{"formula": "clean W(110)", "case": "SiH2I2 adsorbed on a full inhibitor layer of butanethiol (bound by BuSH → C4H9* + S* + ½ H2; 2.7 per nm²), cell footprint 1.48 nm²", "xc": "r2SCAN+rVV10", "shortest distance from the molecule's Si to an inhibitor's H [Å]": 2.99, "height of the precursor's Si relative to the undisturbed layer's topmost non-H atom [Å]": 0.4, "net QTAIM (Bader) charge of the adsorbed species [e]": 0.02}